DFT results

With GW (G₀W₀@PBE), we obtain for cubic lanthanum aluminium oxide a theoretical band gap Eg of 4.77 eV. Experiment gives LaAlO3 (perovskite) a band gap of 5.6 eV (d-state bandgap). With HSE, we obtain for trigonal ordered Cd0.5Zn0.5Te (space group P3m1) a theoretical band gap Eg of 1.46 eV.